Task: estimate the GGA-PBEsol result for the band of the Si-C stretch of CH3 bonded to Si (mixed with the motion of the slab's own bonds; 8 modes per cell) on α-cristobalite SiO2(101) with 4.9 Si-CH3 per nm² (A_cell = 1.6 nm²).
Answer: mean bond length ⟨r⟩ of the stretching bonds 1.848 Å